BaSrHf2O6 in Imm2 | r2SCAN meta-GGA | atomic volume 14.2 Å3/atom
Cs3Sb (cesium antimonide) in P63/mmc | r2SCAN meta-GGA | atomic volume 52.2 Å3/atom
Ti8Si5Ge3 in Pm, +2% [010] uniaxial strain | MACE-MPA-0 (machine-learned potential) | atomic volume 15.5 Å3/atom
Mg4Se3S in P-43m | PBE+D3(BJ)+U | atomic volume 24.9 Å3/atom